First-principles data

| compound | symmetry | system | functional | spacing of the Ta-Ta neighbours stretched most by the load at 0% strain in tension [angstrom] | spacing of the Ta-Ta neighbours stretched most by the load at 1% strain in tension [angstrom] | spacing of the Ta-Ta neighbours stretched most by the load at 2.5% strain in tension [angstrom] | spacing of the Ta-Ta neighbours stretched most by the load at 5% strain in tension [angstrom] | spacing of the Ta-Ta neighbours stretched most by the load at 7.5% strain in tension [angstrom] | spacing of the Ta-Ta neighbours stretched most by the load at 10% strain in tension [angstrom] |
|---|---|---|---|---|---|---|---|---|---|
| cubic tantalum metal | Im-3m | relaxed [100] tensile loading at a fixed hydrostatic pressure of −2 GPa, stress and strain measured from equilibrium at that pressure | r2SCAN | 3.314 | 3.347 | 3.397 | 3.480 | 3.563 | 3.645 |